DFT results

| compound | space group | case | functional | calculated energy gap [eV] |
|---|---|---|---|---|
| AgIn₂PSe₂ | I-4m2, tetragonal | (001) biaxial strain, ε = +1% | mBJ | 0.9 |